Computed values

At the r2SCAN on r2SCAN+rVV10 geometries level, 2H-MoS2:Zr (P63/mmc, 12.5% Mo-site substitution, [Zr] = 2.3×10²¹ cm⁻³) (bulk layered crystal, periodic array of neutral dopants, at the undoped r2SCAN+rVV10 lattice) (remark: not checked against measurements) shows a change from spin-orbit coupling in the Fermi level's depth in the band (undoped host with as many holes in rigid bands) of 0.000 eV.
At the DFT-r2SCAN level, MgZnO2 (Pmc21) with Hf on 3.12% of the Mg sites (6.6×10²⁰ cm⁻³) (ordered alloy, periodic array of neutral dopants, at the undoped r2SCAN lattice) (remark: not checked against measurements) shows a change from spin-orbit coupling in the Fermi level's depth in the band (undoped host with as many electrons in rigid bands) of 0.000 eV.
At the DFT-r2SCAN level, Ge (Fd-3m) substitutionally doped with 1.4×10²¹ cm⁻³ Be (3.12 at.%) (periodic array of neutral dopants, at the undoped r2SCAN lattice, conduction band edge taken at L) (remark: not checked against measurements) shows a change from spin-orbit coupling in the Fermi level's depth in the band (undoped host with as many holes in rigid bands) of 0.094 eV.
At the r2SCAN on r2SCAN+rVV10 geometries level, Sb-substituted 2H-WS2 (P63/mmc, 2.08% of S replaced, N_Sb = 7.7×10²⁰ cm⁻³) (bulk layered crystal, periodic array of neutral dopants, at the undoped r2SCAN+rVV10 lattice) (remark: not checked against measurements) shows a change from spin-orbit coupling in the Fermi level's depth in the band (undoped host with as many holes in rigid bands) of -0.001 eV.
According to DFT-r2SCAN, Br-doped cubic ZnS (F-43m) with 3.12% of the S sites substituted (8.0×10²⁰ cm⁻³) (periodic array of neutral dopants, at the undoped r2SCAN lattice) (remark: not checked against measurements) has a change from spin-orbit coupling in the Fermi level's depth in the band (undoped host with as many electrons in rigid bands) of -0.001 eV.
According to DFT-r2SCAN, Zn2SnO4 (P4122) with 12.5% In substitution for Zn (3.1×10²¹ cm⁻³) (periodic array of neutral dopants, site beside 4 O, at the undoped r2SCAN lattice, site symmetry 2) (remark: not checked against measurements; another form is close in energy, and other methods may prefer it) has a change from spin-orbit coupling in the Fermi level's depth in the band (undoped host with as many electrons in rigid bands) of -0.001 eV.
At the DFT-r2SCAN level, the F-43m GaSb host with magnesium incorporated at 3.12% of the gallium lattice positions (5.5×10²⁰ cm⁻³) (periodic array of neutral dopants, at the undoped r2SCAN+rVV10 lattice) (remark: not checked against measurements) shows a change from spin-orbit coupling in the Fermi level's depth in the band (undoped host with as many holes in rigid bands) of 0.173 eV.
At the DFT-r2SCAN level, InSb (F-43m) with S on 3.12% of the Sb sites (4.5×10²⁰ cm⁻³) (periodic array of neutral dopants, at the undoped r2SCAN+rVV10 lattice) (remark: not checked against measurements) shows a change from spin-orbit coupling in the Fermi level's depth in the band (undoped host with as many electrons in rigid bands) of -0.122 eV.
According to DFT-r2SCAN, the F-43m CdTe host with bromine incorporated at 1.56% of the tellurium lattice positions (2.3×10²⁰ cm⁻³) (periodic array of neutral dopants, at the undoped r2SCAN+rVV10 lattice) (remark: not checked against measurements) has a change from spin-orbit coupling in the Fermi level's depth in the band (undoped host with as many electrons in rigid bands) of 0.012 eV.
At the DFT-r2SCAN level, P-4m2 InAlP2 with 6.8×10²⁰ Mg atoms/cm³ occupying 6.25% of the In positions (ordered alloy, periodic array of neutral dopants, at the undoped r2SCAN lattice) (remark: not checked against measurements) shows a change from spin-orbit coupling in the Fermi level's depth in the band (undoped host with as many holes in rigid bands) of 0.025 eV.
At the DFT-r2SCAN level, F-43m GaP with [Mg_Ga] = 1.5×10²¹ cm⁻³ (6.25% of Ga sites) (periodic array of neutral dopants, at the undoped r2SCAN lattice) (remark: not checked against measurements) shows a change from spin-orbit coupling in the Fermi level's depth in the band (undoped host with as many holes in rigid bands) of 0.027 eV.
According to DFT-r2SCAN, MgZnO2:Si (space group Pmc2₁) with Si substituting 6.25% of Zn, [Si_Zn] = 1.3×10²¹ cm⁻³ (ordered alloy, periodic array of neutral dopants, at the undoped r2SCAN lattice) (remark: not checked against measurements) has a change from spin-orbit coupling in the Fermi level's depth in the band (undoped host with as many electrons in rigid bands) of -0.001 eV.
At the r2SCAN on r2SCAN+rVV10 geometries level, γ-InSe (R3m) with Cd on 6.25% of the In sites (1.1×10²¹ cm⁻³) (bulk layered crystal, periodic array of neutral dopants, site beside 3 Se and 1 In (in its layer's lower half, along z), at the undoped r2SCAN+rVV10 lattice, site symmetry 3m) (remark: not checked against measurements; another form is close in energy, and other methods may prefer it) shows a change from spin-orbit coupling in the Fermi level's depth in the band (undoped host with as many holes in rigid bands) of 0.014 eV.
According to DFT-r2SCAN, BP (F-43m) with S on 1.56% of the P sites (6.7×10²⁰ cm⁻³) (periodic array of neutral dopants, at the undoped r2SCAN lattice) (remark: not checked against measurements) has a change from spin-orbit coupling in the Fermi level's depth in the band (undoped host with as many electrons in rigid bands) of 0.000 eV.
At the DFT-r2SCAN level, InAlP2 (P-4m2) with 1.56% of the P sites occupied by Se (3.4×10²⁰ cm⁻³) (ordered alloy, periodic array of neutral dopants, at the undoped r2SCAN lattice) (remark: not checked against measurements) shows a change from spin-orbit coupling in the Fermi level's depth in the band (undoped host with as many electrons in rigid bands) of 0.023 eV.
At the DFT-r2SCAN level, F-43m GaSb with [S_Sb] = 1.1×10²¹ cm⁻³ (6.25% of Sb sites) (periodic array of neutral dopants, at the undoped r2SCAN+rVV10 lattice) (remark: not checked against measurements) shows a change from spin-orbit coupling in the Fermi level's depth in the band (undoped host with as many electrons in rigid bands) of -0.006 eV.
At the DFT-r2SCAN level, ZnSe (F-43m) with Cl on 6.25% of the Se sites (1.4×10²¹ cm⁻³) (periodic array of neutral dopants, at the undoped r2SCAN lattice) (remark: not checked against measurements) shows a change from spin-orbit coupling in the Fermi level's depth in the band (undoped host with as many electrons in rigid bands) of 0.000 eV.